DFT results

* Pb3Ni2O5 (Cmmm, No. 65): r2SCAN+rVV10 (remark: doubtful) degree of spin polarisation around E_F -35.09 %
* Cs2IrBr5 (P4/mmm): r2SCAN (remark: doubtful) degree of spin polarisation around E_F -42.47 %, largest local magnetic moment (spin contribution) 0.164 μB